According to DFT (r2SCAN), ZrSrSi$_{2}$O$_{7}$ (space group C2) (-1% biaxial strain in the (001) plane) has a longest Zr bond length in the first coordination shell of 2.168 angstrom and a strain component in the direction normal to (001) of 1.034 %.
At the DFT (r2SCAN) level, CuIrZr (space group Cmcm) (at 15 GPa) shows a longest Zr bond length in the first coordination shell of 3.304 angstrom and a relative volume change of -6.688 %.